{"formula": "BiSbTe₃", "sg": "No. 10", "case": "argon at an interstitial site, chemically ordered alloy", "xc": "HSE06", "shortest Ar–Te separation, defect charge 0 [angstrom]": 3.18}